r²SCAN predicts that an In atom (bonded to 6 O; 2.66 Å from the defect) at interstitial H (charge -1; as a hydroxyl; nearest metals Ga at 2.4 Å, In at 2.5 Å, Zn at 2.6 Å, In at 2.7 Å and Zn at 2.7 Å) in melt-quenched amorphous InGaZnO₄ (quench rate 270 K/ps) (remark: not checked against measurements; a learned potential made the glass; it may ionize in a larger cell; metals trap two of the electrons, and in HSE06 such forms are almost never as stable as charge +1; includes a lasting rearrangement of the glass; without the cell's charged background, about 0.2 eV higher per unit of positive charge; with the core hole its sign may differ) has an initial-state chemical shift of the In 1s binding energy from its mean in the defect-free film of 0.01 eV and an initial-state ΔBE(In 1s) vs. the same atom without the defect of 0.38 eV.